Task: estimate the r2SCAN+rVV10 with HSE06 band edges result for InOBr on WS2 (remark: this method failed a lab check: barrier for holes).
Answer: hole barrier from the lower sheet into the upper 2.07 eV

Task: estimate the r2SCAN+rVV10 with HSE06 band edges result for a bilayer with SrFI on top of BiITe (remark: this method failed a lab check: barrier for holes).
Answer: hole barrier from the lower sheet into the upper 1.44 eV

Task: estimate the r2SCAN+rVV10 with HSE06 band edges result for a bilayer with W0.5Mo0.5S2 on top of WSeS (remark: this method failed a lab check: barrier for holes).
Answer: hole barrier from the lower sheet into the upper 0.143 eV

Q: What does r2SCAN+rVV10 with HSE06 band edges give for a bilayer with CdCl2 on top of WTeSe (remark: this method failed a lab check: barrier for holes)?
A: The hole barrier from the lower sheet into the upper is 3.52 eV.